the gas-phase dissociative electron attachment e⁻ + ScH(iPr)2 → ScH(iPr) + iPr⁻ | PBE0-D3(BJ)//ωB97X-D3(BJ) (remark: not checked against measurements) | thermochemical threshold at 0 K 2.99 eV
gas-phase dissociative electron attachment e⁻ + Co(acac)(C2H4) → Co(acac)⁻ + C2H4, acac: acetylacetonato | r²SCAN-D4//ωB97X-D3(BJ) (remark: not checked against measurements) | thermochemical threshold at 0 K 1.42 eV
formation of the CO⁺/Cr(CO)<sub>3</sub>(NH<sub>3</sub>)⁻ ion pair in electron collisions with free Cr(CO)<sub>4</sub>(NH<sub>3</sub>) molecules | PBE0-D3(BJ)//ωB97X-D3(BJ) (remark: not checked against measurements; the double hybrid and the other functionals disagree) | thermochemical threshold at 0 K 14.86 eV
gas-phase ion-pair formation e⁻ + Si(OMe)3(acac) → Si(OMe)2(acac)⁺ + OCH3⁻ + e⁻, acac: acetylacetonato | r²SCAN-D4//ωB97X-D3(BJ) (remark: not checked against measurements) | thermochemical threshold at 0 K 6.97 eV
the gas-phase dissociative ionization e⁻ + WOCl4(py) → WOCl4 + pyridine⁺ + 2 e⁻, py: pyridine | B2GP-PLYP-D3(BJ)//ωB97X-D3(BJ) (remark: not checked against measurements) | thermochemical threshold at 0 K 10.31 eV
gas-phase ion-pair formation e⁻ + YCl2(NMe2) → YCl2⁻ + NMe2⁺ (rearranged) + e⁻ | B2GP-PLYP-D3(BJ)//ωB97X-D3(BJ) (remark: not checked against measurements) | thermochemical threshold at 0 K 8.00 eV
gas-phase ion-pair formation e⁻ + Se(NH2)(NEt2) → Se(NEt2)⁺ + NH2⁻ + e⁻ | B2GP-PLYP-D3(BJ)//ωB97X-D3(BJ) (remark: not checked against measurements) | thermochemical threshold at 0 K 8.87 eV
Cl-loss channel forming VCl<sub>2</sub>(NCO)⁻ in DEA to gaseous VCl<sub>3</sub>(NCO) | CCSD(T)//ωB97X-D3(BJ) (remark: not checked against measurements; some of this molecule's thresholds have a large triples correction) | thermochemical threshold at 0 K 0.29 eV
gas-phase dissociative electron attachment e⁻ + AsMe2(OiPr) → AsMe(OiPr) + CH3⁻ | B2GP-PLYP-D3(BJ)//ωB97X-D3(BJ) (remark: not checked against measurements) | thermochemical threshold at 0 K 2.65 eV
gas-phase dissociative ionization e⁻ + BBr3(PMe3) → BBr2(PMe3) + Br⁺ + 2 e⁻ | CCSD(T)//ωB97X-D3(BJ) (remark: not checked against measurements) | thermochemical threshold at 0 K 15.57 eV
gas-phase formation of the bare Cr⁺ ion via e⁻ + Cr(C<sub>6</sub>H<sub>6</sub>) → Cr⁺ + C<sub>6</sub>H<sub>6</sub> + 2e⁻ | PBE0-D3(BJ)//ωB97X-D3(BJ) (remark: not checked against measurements) | thermochemical threshold at 0 K 7.26 eV
gas-phase dissociative ionization e⁻ + NMe3 → NMe2⁺ (rearranged) + CH3 + 2 e⁻, parent molecule: trimethylamine | CCSD(T)//ωB97X-D3(BJ) | thermochemical threshold at 0 K 9.03 eV